Calculated properties

When C15 CaAl2 is calculated with optB86b-vdW, the incompressibility is 59 GPa. As measured, CaAl2 (Fd-3m) has a bulk modulus of 47 GPa.
When Ca3Al2Si3O12 [Ia-3d] is calculated with PBEsol, Reuss's bound at 300 K, on the crystal relaxed again in that, the incompressibility is 155 GPa. When it is measured, the bulk modulus is 170 GPa (298 K, adiabatic).